Calculated properties

formula, symmetry, case, theory, remark, isotropic hyperfine interaction with the oxygen-17 nucleus [MHz], anisotropic part b of the ¹⁷O hyperfine interaction (A∥ = a_iso + 2b) [MHz]
quartz (silicon(IV) oxide), "P3₂21, trigonal", "Re_Si center, charge -1, spin 2, about C2 symmetry, nucleus: O with 2 Si at 1.62 to 1.63 Å, 4.28 Å from the atom with the most spin, mean of 2 alike", r²SCAN on HSE06 geometries, the ground state is unsure; in a test radical the isotropic part was over 25% off the all-electron value, -0.93, -0.36